Computed values

| Compound | Symmetry | Functional | Energy above hull (E$_{hull}$) [meV per atom] | Cohesion energy [eV/atom] | ρ [g cm⁻³] |
|---|---|---|---|---|---|
| KAs4O6Br | P6/mmm | r²SCAN+rVV10 | 0.0 | 4.09 | 4.06 |